Simulation summary

## Ta3W3Mo2 in Immm
PET-OMat-S (machine-learned potential) results
formation energy: -0.11 eV per atom